When MgZn2S2Se [I-4m2] is calculated with PET-OMat-S (machine-learned potential), the formation enthalpy is -0.97 eV per atom.

When CaC2 (calcium acetylide) [I4/mmm] is calculated with PBEsol, the second-order elastic constant C11 is 104.3 GPa, the second-order elastic constant C12 is 31.89 GPa, the second-order elastic constant C13 is 16.97 GPa, the second-order elastic constant C33 is 249.9 GPa and the second-order elastic constant C44 is -2.11 GPa.